Y₃InGa₃AlN₈ [Pm, monoclinic] ([001] axis strained uniaxially by +3%) was studied in GGA-PBE, where its maximum first-shell bond length around indium equals 2.210 angstrom and its average transverse strain equals -1.092 %.
Within GGA-PBE, FeCo [Pm3̄m, cubic] is found to have a density of states within about 0.2 eV of the Fermi energy of 0.713 states/eV per atom, a spin polarization around the Fermi energy of -63.28 % and a highest spin moment of any atom of 2.718 μ_B. In the lab, it shows an ordered moment of 3 μB (CuZn type, for Fe, ordered state).